Simulation summary

Compound, Symmetry, Functional, Birefringence, Refractive index
Li₂NiSiO₄, Pmn2₁, "HSE06, on the structure from r2SCAN+U, of the electrons alone, at long wavelengths", 0.086, 1.715
InGeTe₃, P-31m, "r2SCAN, of the electrons alone, at long wavelengths", 0.678, 3.435
LiLaW₂O₈, P-1, "r2SCANh, of the electrons alone, at long wavelengths", 0.058, 1.935
Mg₂NbN₃, Cmc2₁, "r2SCAN, of the electrons alone, at long wavelengths", 0.105, 2.291
CuIn₃Sb₂Te₂, P-4m2, "HSEsol, of the electrons alone, at long wavelengths", 0.002, 3.425
pyrochlore Lu₂Ti₂O₇, -, "HSE06, of the electrons alone, at long wavelengths", 0.000, 2.214
LuV₂O₆, P-1, "HSE06, on the structure from r2SCAN+U, of the electrons alone, at long wavelengths", 0.218, 2.209
Bi₂(SO₄)₃, C2/c, "HSE06, of the electrons alone, at long wavelengths", 0.069, 1.715